Simulation summary

pair of neutral Fe and Te atoms in vacuum, lowest electronic state found, relative to the separate atoms by scalar-relativistic Hartree-Fock (remark: not checked against measurements) -> interatomic potential at 1.3 Å 49.00 eV, interatomic potential at 1.4 Å 32.91 eV, interatomic potential at 1.5 Å 21.68 eV, interatomic potential at 1.6 Å 14.14 eV, interatomic potential at 1.8 Å 5.637 eV, interatomic potential at 2 Å 1.800 eV
pair of neutral La and Tl atoms in vacuum, lowest electronic state found, relative to the separate atoms by scalar-relativistic CCSD(T) (remark: not checked against measurements; lacks spin-orbit coupling, which matters here) -> interatomic potential at 2 Å 7.868 eV, interatomic potential at 2.2 Å 3.183 eV, interatomic potential at 2.4 Å 0.918 eV, interatomic potential at 2.6 Å -0.267 eV, interatomic potential at 2.8 Å -0.909 eV
pair of neutral Mg and Al atoms in vacuum, lowest electronic state found, relative to the separate atoms by scalar-relativistic r2SCAN (remark: not checked against measurements) -> interatomic potential at 0.35 Å 1039.5 eV, interatomic potential at 0.4 Å 752.5 eV, interatomic potential at 0.45 Å 568.3 eV, interatomic potential at 0.5 Å 446.9 eV, interatomic potential at 0.6 Å 281.9 eV, interatomic potential at 0.7 Å 165.5 eV
an isolated pair of neutral Kr and In atoms, lowest electronic state found, relative to the separate atoms by scalar-relativistic PBE0 (remark: not checked against measurements) -> interatomic potential at 1.3 Å 63.56 eV, interatomic potential at 1.4 Å 44.08 eV, interatomic potential at 1.5 Å 30.79 eV, interatomic potential at 1.6 Å 21.60 eV, interatomic potential at 1.8 Å 10.77 eV, interatomic potential at 2 Å 5.464 eV
pair of neutral N and Cl atoms in vacuum, lowest electronic state found, relative to the separate atoms by scalar-relativistic ωB97M-V (remark: not checked against measurements) -> interatomic potential at 1.4 Å -2.099 eV
an isolated pair of neutral Al and Si atoms, lowest electronic state found, relative to the separate atoms by scalar-relativistic PBE0 (remark: not checked against measurements) -> interatomic potential at 0.4 Å 882.5 eV, interatomic potential at 0.45 Å 682.1 eV, interatomic potential at 0.5 Å 528.7 eV, interatomic potential at 0.6 Å 298.9 eV, interatomic potential at 0.7 Å 176.4 eV, interatomic potential at 0.8 Å 110.0 eV
pair of neutral Br and Kr atoms in vacuum, lowest electronic state found, relative to the separate atoms by scalar-relativistic ωB97M-V (remark: not checked against measurements) -> interatomic potential at 1.3 Å 54.19 eV, interatomic potential at 1.4 Å 37.53 eV, interatomic potential at 1.5 Å 26.49 eV, interatomic potential at 1.6 Å 19.14 eV, interatomic potential at 1.8 Å 9.715 eV, interatomic potential at 2 Å 4.801 eV
pair of neutral Be and Cr atoms in vacuum, lowest electronic state found, relative to the separate atoms by scalar-relativistic PBE0 (remark: not checked against measurements) -> interatomic potential at 1.3 Å 6.753 eV, interatomic potential at 1.4 Å 4.818 eV, interatomic potential at 1.5 Å 3.440 eV, interatomic potential at 1.6 Å 2.439 eV, interatomic potential at 1.8 Å 0.697 eV, interatomic potential at 2 Å -0.239 eV
an isolated pair of neutral Pd and Lu atoms, lowest electronic state found, relative to the separate atoms by scalar-relativistic Hartree-Fock (remark: not checked against measurements) -> interatomic potential at 0.35 Å 10827.7 eV, interatomic potential at 0.4 Å 7390.3 eV, interatomic potential at 0.45 Å 5134.7 eV, interatomic potential at 0.5 Å 3595.2 eV, interatomic potential at 0.6 Å 1902.1 eV, interatomic potential at 0.7 Å 1077.8 eV
pair of neutral N and Co atoms in vacuum, lowest electronic state found, relative to the separate atoms by scalar-relativistic MP2 (remark: not checked against measurements) -> interatomic potential at 0.125 Å 9227.4 eV, interatomic potential at 0.15 Å 6692.0 eV, interatomic potential at 0.2 Å 3802.2 eV, interatomic potential at 0.25 Å 2339.9 eV, interatomic potential at 0.3 Å 1541.5 eV, interatomic potential at 0.35 Å 1070.7 eV
pair of neutral Se and Sn atoms in vacuum, lowest electronic state found, relative to the separate atoms by scalar-relativistic MP2 (remark: not checked against measurements) -> interatomic potential at 2 Å -3.141 eV, interatomic potential at 2.2 Å -4.534 eV
pair of neutral Mn and Ag atoms in vacuum, lowest electronic state found, relative to the separate atoms by scalar-relativistic CCSD(T) (remark: not checked against measurements) -> interatomic potential at 0.3 Å 7626.9 eV, interatomic potential at 0.35 Å 5127.8 eV, interatomic potential at 0.4 Å 3572.5 eV, interatomic potential at 0.45 Å 2566.3 eV, interatomic potential at 0.5 Å 1895.4 eV, interatomic potential at 0.6 Å 1027.7 eV